HfNiRu2B (P4/mmm); r2SCAN; worst-axis ρ_0λ 61.0 ×10⁻¹⁶ Ω m²; current spin polarization -55 %